Within HSE06+BSE, Be3CdS3Se (space group Pmm2) (under uniaxial strain of +1.5% in the [100] direction) is found to have an index of refraction at 589 nm (excitons included) of 2.517.